Ir2CoZn, (110) slab, about 8 Å thick, with Ni for the outermost Co; PBEsol; electronic density of states near the Fermi level (within about 0.2 eV) 1.116 states/eV per atom; degree of spin polarisation around EF -14.23 %; max. atomic spin moment ms 1.333 μB